DFT results

PBEsol predicts that I₄Li₂NaTl (space group Cmmm) (remark: doubtful: the cell and its end members may not have kept one structure) has an alloy formation enthalpy from the Cmmm parent compounds Na₃TlI₄ and Li₃TlI₄ of 31.78 meV/atom.